Calculations on tetragonal ZrNbN [P4/nmm, no. 129] with PET-OMat-S (machine-learned potential) yield a cell volume per atom of 15 Å³ per atom.
With SevenNet-l3i5 (machine-learned potential), we obtain for monoclinic ordered In0.6Al0.1Ga0.3P [Pm, no. 6] an In3Al2P5–In3Ga2P5 mixing energy (R3m endmembers as reference) of -0.716 meV per atom.
With r2SCAN+D3(BJ), we obtain for a neutral Ti-on-Al antisite in TiGaAl [I41/amd] (24-atom cell, from the pure elements) a formation energy E_f of 0.7 eV.
With HSE06 hybrid DFT, we obtain for the (100) surface plane of orthorhombic HfZr2N [Cmc21, no. 36] (4.8-Å-thick slab) a theoretical band-gap energy of 0.0 eV.
With HSE06 hybrid DFT, we obtain for the (010) surface of YScGe2 [Pmc21] (16.7 Å film) a D(E) averaged from about 0.2 eV below to about 0.2 eV above E_F of 0.454 states/eV per atom.
Calculations on cubic BaSiF6 [Fm-3m, no. 225] with DFT-LDA (remark: doubtful: it includes the strain energy of another functional's geometry) yield a formation energy per atom of -3.7 eV atom⁻¹. Experiment gives BaSiF6 (R-3m) a formation enthalpy of -2894 kJ/mol, or -3.749 eV/atom (298 K).
With DFT (PBEsol), we obtain for monoclinic Sc5GeS5 [C2/m, no. 12] (remark: without LO-TO splitting) a highest-frequency Γ mode without LO–TO splitting of 320 1/cm.
With GAM, we obtain for a Nb substitutional on Te in monoclinic ordered KTe0.5S1.5 [P21/c, no. 14] (1 of 4 replaced) (remark: doubtful) a cell spin magnetic moment of 1.001 Bohr magnetons.
Calculations on a Re substitutional on Mo (site 1 of 2) in triclinic Mo2RuSe4 [P-1, no. 2] (1 of 8 replaced) with DFT (PBEsol) yield a theoretical widest band gap in the vicinity of the Fermi level of 0.362 eV and a theoretical ε(lowest unoccupied) − ε(highest occupied) of 0.000 eV. In experiments on undoped Mo2RuSe4 (Chevrel phase, R-3), the band gap is 1.3 eV.
With r2SCAN meta-GGA, we obtain for a neutral vacant Ga site (site 1 of 3) in trigonal Y2ZnGa3 [P3m1, no. 156] (24-atom simulation cell, with respect to the elemental phases) a formation energy E_f of 1.5 eV.
Calculations on neutral interstitial S in monoclinic Zn7S6Se [Cm, no. 8] (28-atom simulation cell, with respect to the elemental phases) with PET-OMAD-S (machine-learned potential) yield a formation energy E_f of 2.1 eV.
Calculations on the (10-10) surface plane of hexagonal NiZn2Al6 [P-62m, no. 189] (11.9-Å-thick slab) with MACE-MPA-0 (machine-learned potential) yield a surface energy of 0.8 J/m2.
Calculations on tetragonal Ta2Ru3IrAl2 [P4mm, no. 99] with PET-OMAD-S (machine-learned potential) yield a formation energy per atom of -0.7 eV atom⁻¹.
With r2SCAN+rVV10, we obtain for an Au substitutional on Ir in orthorhombic HfIrAl2 [Cmcm, no. 63] (1 of 8 replaced) (remark: doubtful: it includes the strain energy of another functional's geometry) an energy of substitution of 0.8 eV.
With DFT-LDA, we obtain for a neutral Al vacancy (next to 12 Al) in CoCuAl4 [P3m1] (24-atom cell) a D(E) averaged from about 0.4 eV below to about 0.4 eV above E_F of 0.544 states/eV per atom, a spin polarization P close to the Fermi level of -13.03 % and a maximum atom-resolved spin moment of 0.537 Bohr magnetons.
Calculations on tetragonal MgVGe [P4/nmm, no. 129] with MACE-MPA-0 (machine-learned potential) yield a C44 of 36.41 GPa, a VRH Poisson's ratio of 0.331, a longitudinal wave speed c_L in a polycrystal of 4.855 km s⁻¹, a polycrystalline transverse sound velocity of 2.439 km s⁻¹ and a Debye temperature from elastic constants of 317.7 K.
With rev-vdW-DF2, we obtain for the (101) surface plane of tetragonal Ti5Ru4Pd [P4/mmm, no. 123] (9.0-Å-thick slab) (remark: doubtful: it includes the strain energy of another functional's geometry) a surface energy of 2.8 J/m2.
With r2SCAN+SOC, we obtain for the (10-10) surface of TiPd7Cu4 [P-3m1] (3.7 Å film) a D(E) averaged from about 0.2 eV below to about 0.2 eV above E_F of 0.749 states/eV per atom.
With r2SCAN+D3(BJ)-ATM, we obtain for YZn3N3 [P63/mmc] a formation energy per atom of -0.7 eV atom⁻¹.
With DFT (PBEsol), we obtain for Y5Pt4 [C2/m] a formation energy per atom of -1.1 eV atom⁻¹.
With r2SCAN meta-GGA, we obtain for a neutral vacant B site (site 1 of 2) in orthorhombic CaCr2B6 [Immm, no. 71] (27-atom simulation cell, with respect to the elemental phases) a formation energy E_f of 1.7 eV.
Calculations on a 2D sheet of tetragonal ZrSiTe [P4/nmm, no. 129] (number of layers: 2) with r2SCAN+D3(BJ) (remark: doubtful) yield an E_vac − E_F of 4.8 eV.
With DFT-LDA, we obtain for a Hg substitutional on B (next to 2 As and 2 Sb) in orthorhombic B5P2As2Sb [Imm2, no. 44] (1 of 25 replaced) (remark: doubtful: it includes the strain energy of another functional's geometry) an energy of substitution of 3.3 eV.
With PET-OMat-S (machine-learned potential), we obtain for BaMnFeAs2 [I-4m2] (remark: doubtful: it relaxed to a cell whose proportions differ from the given one's by over 8%) a VRH shear modulus G of 37.30 GPa, a Hill-averaged Young's modulus of 89.79 GPa, a C11 of 99.87 GPa, a C12 of 8.24 GPa, a C13 of 37.68 GPa and a C33 of 90.59 GPa.